Calculated properties

Within transition-state theory on rev-vdW-DF2//r2SCAN+rVV10, the reaction [C4H10O2Si]H* + MoO2Cl2 → [C4H10O2Si]MoO2Cl* + HCl at a full inhibitor layer of butyltrihydroxysilane (bound by Si(nBu)(OH)3 + H* → SiC4H11O2* + H2O; 2.8 per nm²) on amorphous SiO₂ with 4.1 OH/nm² (in-plane cell area 1.45 nm², pressure of the gas 10 Pa) (remark: not checked against measurements; one patch of a glass that a learned potential made; the slab has a lower form; with estimated vibrations) is found to have an Arrhenius activation energy for reaction from the adsorbed state (400 °C) of 0.74 eV, a log10 of the surface reaction rate constant relative to the adsorbed state, k in s⁻¹, T = 400 °C of 7.7, a log10(k_rev/s⁻¹) at 400 °C of 11.5 and a log10 of the reactive sticking probability at 400 °C of -4.5.
Within r2SCAN+rVV10 on r2SCAN geometries, an extra Ru atom in fluorosilicate glass (SiOF) with 7% F (charge +1, Fermi level at mid-gap, mean over cells' lowest sites) (remark: not checked against measurements; the glass is a bond-switching model) is found to have a dissolution energy relative to bulk Ru of 4.68 eV and an insertion energy relative to an isolated Ru atom of -1.99 eV.
Within r2SCAN-D4/SMD//B3LYP-D4, the aqueous cleavage of the Si-O bond of Si(CH3)2(OH)-OSi(OH)3 (a cluster model of a low-k organosilicate) by OH⁻ (3 further explicit waters, etchant at 1 mol/L, associative path) (remark: this method missed its lab check) is found to have a Gibbs free energy barrier at 25 °C (largest rise from the reactants or any preceding minimum) of 83.6 kJ/mol and a log10 of the per-bond transition state theory rate in s⁻¹ at 25 °C in 1 M etchant of -1.8.
Within ωB97M-V//ωB97X-D3(BJ), the gas-phase dissociation PtMe3(OH) → PtMe3 + OH (remark: not checked against measurements) is found to have a BDE at 0 K of 3.06 eV.
the gas-phase reaction Zr(N(CH3)2)4 + cyclo[OSiH2OSiH2] → Zr(OSiH2OSiH2N(CH3)2)(N(CH3)2)3 (second reactant: a molecular model of a siloxane ring of two Si; surface modeled: silica) was studied in ωB97X-D3(BJ) (remark: the new group bends back onto the metal, which a surface may not allow), where its Δ_rS(298 K, 1 bar) equals -189.3 J/(mol K) and its ZPE correction to ΔH_rxn equals 11.3 kJ/mol.
Within RPBE on r2SCAN geometries, migration of the lithium interstitial in NTi (Fm3̄m, No. 225) (remark: not checked against measurements) is found to have an activation energy for migration in three dimensions of 1.50 eV and an E_sol of Li at the highest saddle point (μ_Li = E_bulk) of 5.52 eV.
Within HSE06, wurtzite Al0.83Sc0.17N with Lu on 4.17% of the cation sites (stress-free, one quasi-random Al38Sc8Lu2N48 cell) (remark: not checked against measurements) is found to have a unit-cell edge length a of 3.207 Å and a unit-cell edge c of 5.022 Å.
the fcc Ir(111) / Si-terminated fluorite CoSi2(111) junction (listed from the bottom up, matched at 13:7 surface cells, strained by up to 0.7%, each crystal's close-packed rows turned from the last one's by 5°) was studied in PBEsol with spin–orbit coupling + Landauer transport (remark: the same calculation in r2SCAN missed its lab check on sharp joins of pure metals; an idealized interface), where its specific resistance equals 1.39 fΩ m², its 1 − T̄ for electrons incident from the lower Ir (T̄ = mean transmission probability) equals 75.4 %, its mean R for electrons entering the interface from the upper CoSi₂ equals 47.0 % and its Landauer–Büttiker conductance per unit area equals 0.4393 ×10¹⁵ S/m².
Within r2SCAN+rVV10//rev-vdW-DF2, the CHC adlayer on the Si-terminated ZrSi₂(021) surface (c < a < b) (surface cell area 0.92 nm²) (remark: not checked against measurements; the surface itself rearranges) is found to have a mean energy of formation per adsorbate from CH₄(g) and H₂(g) at 9.8 per nm² of 3.49 eV and a mean energy of formation per adsorbate from CH₄(g) and H₂(g) at 12.0 per nm² of 3.81 eV.
Within LAK on r2SCAN geometries, an In atom (neighbours O at 2.00, 2.04, 2.13 and 2.15 Å; nearest metal Ga at 3.07 Å; 5.13 Å from the defect) at an O vacancy (charge +1; the missing O was bonded to 1 In and 2 Zn; nearest metals Zn at 2.1 Å, Zn at 2.2 Å, In at 2.2 Å, Zn at 3.5 Å and In at 5.0 Å) in InGaZnO₄ in a low-density amorphous state at 5.24 g/cm³ (remark: a learned potential made the glass; this form is never the stable one in HSE06) is found to have a local s spin magnetization inside the PAW sphere of 0.004 electrons, a n_p↑ − n_p↓ within the atomic PAW sphere of 0.000 electrons and a spin-up minus spin-down d occupation in the atom's PAW sphere of 0.001 electrons.
Within PBEsol ΔSCF on r2SCAN geometries, an Al_Zr center in baddeleyite (O₂Zr) (charge -1, atom: O with 1 Al at 2.04 Å and 3 Zr at 2.14 to 2.29 Å, 2.0 Å from the defect) (remark: such values missed their lab check) is found to have a ΔE_B(O 1s) relative to the same site in the perfect lattice of -0.42 eV and an O 1s BE shift referenced to the mean over O sites in the pristine host of -0.20 eV.
Within HSE06+rVV10 on r2SCAN+rVV10 geometries, one Ni atom on defective free-standing monolayer 1H-MoS₂ (a single V_S in the upper face) under 4% biaxial tension (remark: not checked against measurements; assumes that the spin changes freely) is found to have an E_b(top→bottom) through the sheet, referenced to the landing site of 2.02 eV and an energy barrier for penetration through the sheet from below, measured from the landing site of 0.82 eV.
Within rev-vdW-DF2, 2L MoS₂ (3R, AbA/BcB) (site order: bottom to top, uppercase = anion) (remark: not checked against measurements) is found to have a theoretical E_gap of 1.27 eV.
Within CCSD(T)//PBE0-D3(BJ), the gas-phase reaction Ti(OMe)3(OiPr) → Ti(OMe)2(OiPr) + OMe (remark: not checked against measurements) is found to have a bond dissociation enthalpy at 298 K of 399.5 kJ/mol.
Within rev-vdW-DF2 in Quantum ESPRESSO on VASP's geometries, a parallel bilayer of BN midway between Ab Bc and Ab Ca stacking (site order: bottom to top, uppercase = anion) (remark: not checked against measurements; sensitive to the choice of valence shells) is found to have an energy relative to Ab Bc stacking of 4.16 meV per unit cell.
Within r2SCAN+rVV10, the band of the bend of NH bonded to Mo and Si (the higher in wavenumber of 2 such; one mode per cell) at the reacting site after the step N-H* + MoO2Cl2 → N-MoO2Cl* + HCl on silicon (100)-(2×1) surface with one NH₂ group and one hydrogen atom per dimer and the groups lined up on one side of the row (cell area 1.2 nm²) (remark: not checked against measurements; this method's intensities are noisy on Si and Ge, and weak ones by twofold or more; the product may have lower forms) is found to have an IR intensity per cell from the dynamic dipole normal to the surface of 23 km/mol.
gaseous AlMeCl2(NH3) was studied in PBE0-D3(BJ), where its Al-C bond length (central atom to ligand) equals 1.943 Å, its Al-Cl bond length (central atom to ligand) equals 2.137 Å, its Al-N bond length (central atom to ligand) equals 2.021 Å, its IAO charge on the central Al equals 1.03 e and its Q_Bader of the central Al equals 2.40 e.
Hf₀.₅Zr₀.₅O₂ in the tetragonal P42/nmc structure with Ni replacing 6.25% of the cations, charge-balanced by vacancies on 3.12% of the O sites (stress-free, Hf₁₅Zr₁₅Ni₂O₆₂ SQS supercell, one configuration) was studied in r2SCAN+rVV10 (remark: not checked against measurements), where its shortest pseudocubic lattice parameter equals 5.057 Å, its pseudocubic lattice parameter b_pc, with a_pc ≤ b_pc ≤ c_pc equals 5.067 Å and its longest pseudocubic lattice parameter equals 5.150 Å.
An O atom (neighbours In at 2.12 Å (which has 5 O), In at 2.13 Å (5 O), In at 2.21 Å (5 O), In at 2.44 Å (6 O); 1.59 Å from the defect) at an O vacancy (charge +2; the missing O was bonded to 3 In; nearest metals In at 2.3 Å, In at 2.4 Å, In at 2.5 Å, In at 2.8 Å and Ga at 3.7 Å) in amorphous ternary oxide containing indium and gallium in a mole ratio of 3 to 1 (1 eV line broadening, absolute energy scale set by the measured peak of ZnO) was studied in r2SCAN with half a core hole (remark: not checked against measurements; a learned potential made the glass), where its σ_peak (O K-edge absorption, 1st of 4 peaks) equals 1.42 Mb, its peak absorption cross section at the oxygen K edge (2nd peak out of 4) equals 0.73 Mb, its O K-edge absorption cross section at the 3rd of 4 peaks equals 0.66 Mb and its O K-edge XAS peak cross-section (peak 4 of 4) equals 0.44 Mb.
the Mg–W pair (neutral atoms, isolated) (lowest-lying state found, unrestricted orbitals) was studied in scalar-relativistic r2SCAN, where its total spin squared ⟨S²⟩ at an interatomic distance of 0.6 Å equals 2.28, its total spin squared ⟨S²⟩ at an interatomic distance of 0.7 Å equals 2.17, its total spin squared ⟨S²⟩ at an interatomic distance of 0.8 Å equals 2.10, its total spin squared ⟨S²⟩ at an interatomic distance of 0.9 Å equals 2.01, its total spin squared ⟨S²⟩ at an interatomic distance of 1 Å equals 2.02 and its total spin squared ⟨S²⟩ at an interatomic distance of 1.1 Å equals 2.11.
Within LAK on r2SCAN geometries, 3C-SiC (F-43m) with Te on 0.926% of the Si sites (4.5×10²⁰ cm⁻³) (periodic array of neutral dopants, at the undoped r2SCAN lattice, no spin-orbit coupling) (remark: not checked against measurements) is found to have a VBM energy of the doped crystal relative to the pristine VBM, after alignment at the host cores of -0.025 eV, an unfolded weight at the valence band edge E_v of 99 %, a tellurium character of the valence band edge of 0.1 %, a ΔE_C on doping (host-core aligned) of -0.118 eV, a band-unfolding weight of the CBM state of 97 % and a Te contribution to the conduction band minimum of 6.8 %.
Within r²SCAN, Th at the Ir(111)/β-Si₃N₄(0001) coincidence interface (ground-state interstitial site, one solute per 1.60 nm² of interface, 25:3 surface-cell match, rotation angle 30°, Si₃N₄ under 3.2% and 3.2% in-plane strain) (remark: not checked against measurements; an idealized interface, with no sites tried inside the Si3N4) is found to have an impurity segregation energy with respect to the substitutional position in bulk Ir (negative = attractive) of -5.63 eV.
A Fe_C center in 3C-CSi (q = +2, spin moment 2 μB, Fe relaxed off-site into an interstitial-vacancy-like configuration, defect density 1e20 cm⁻³, T = 300 K, RTA without phonon-carrier scattering) was studied in HSE06 (partly with r2SCAN force constants) + T-matrix and Boltzmann transport (remark: the same calculation in r2SCAN missed its lab check on dopants that give free carriers; the defect's scattering is probably a little low; leaves out scattering by the defect's spin or reorientation; may not be converged in the phonon mesh; from a small supercell, whose images affect the defect strongly), where its 50% accumulation frequency of the lattice thermal conductivity equals 1.9 THz and its phonon mean free path ℓ at which the normalised accumulated κ is 50% equals 3800 nm.
Within r2SCAN+rVV10, initially bare monoclinic HfO2(-111), after replacing 5.3 O per nm² by 2 Br each (1.31 nm² cell) (remark: a rebuilt layer, which a real surface needn't reach; from a provisional projection) is found to have a ⟨ICOHP⟩ of Br–Hf bonds, added Br bound to 2 Hf of -3.13 eV and an ICOBI_avg (Br–Hf) for added Br with 2 Br–Hf bonds of 0.53.